Calculated properties

## Na₃Fr₂Br₅ (010) surface (space group C2/m, #12), film thickness 4.7 Å
rMS-RPBEl results
electron affinity: 1.04 eV

## RbO₄I (001) surface (space group I4₁/a, #88), film thickness 12.9 Å
r2SCAN results
electron affinity: 4.70 eV

## Hf₅S₈Se₂, ultrathin sheet
HSE06 results
electron affinity: 4.87 eV

## FeNb₂O₆ (ferrous niobate) (space group C2/m, #12), (010) slab, film thickness 7.5 Å
r²SCAN+rVV10 results
electron affinity: 3.23 eV